Calculated properties

When LiBiHfTiO6 (space group R3) is calculated with LDA (remark: doubtful: the cell and its end members may not have kept one structure), the LiBiTi2O6–LiBiHf2O6 mixing energy (R3 endmembers as reference) is 10.16 meV per atom.